Calculated properties

| formula | symmetry | system | theory | remark | result |
|---|---|---|---|---|---|
| TcAlGe (technetium aluminum germanide) | I4mm, no. 107 | (105) surface | r2SCAN | may be polar | surface energy γ 2.08 J/m² |
| TcRuSi | Pnma | - | r2SCAN | - | heat of formation -0.39 eV per atom |